Calculated properties

Formula & Space group & Case & Theory & Remark & Result \\
\hline
Cd3Zn3Se2Te4 & P3m1 & Hg dopant on a Cd site (HgCd) (site 1 of 3), 1 of 12 replaced & LDA & doubtful: it includes the strain energy of another functional's geometry & substitution energy 0.42 eV \\
high-pressure UO3 & - & (1 0 0) slab, slab thickness = 5.2 Å & HSE06 & - & conduction band minimum below the vacuum level 4.64 eV \\
3R-LiTiS2 & R-3m & neutral Li-on-Ti antisite (LiTi), 52 atoms/cell & mTASK & - & near-Fermi-level density of states (DOS, window half-width ≈ 0.4 eV) 0.399 states/eV per atom \\
Co2Ga3Sn & Fmm2 & - & r2SCAN & - & near-Fermi-level density of states (DOS, window half-width ≈ 0.4 eV) 0.577 states/eV per atom \\
Al4P2AsSb & P3m1 & (11-20) slab, slab thickness = 6.0 Å & PBEsol & - & surface energy γ 0.72 J/m² \\
TaNbMo2 & P4/mmm & - & HSE06 & - & near-Fermi-level density of states (DOS, window half-width ≈ 0.4 eV) 0.610 states/eV per atom \\
Ta5Pt & C2/m & (1 1 0) slab, slab thickness = 9.5 Å & BEEF-vdW & - & calculated energy band gap 0.00 eV \\
TiTa2NbC4 & P4/mmm & neutral C vacancy (VC) (next to 1 Nb, 4 Ta and 1 Ti), 32-atom cell, chemical potentials of the pure elements & PET-MAD-S 1.6 (machine-learned potential) & - & defect formation enthalpy ΔH_f 0.91 eV \\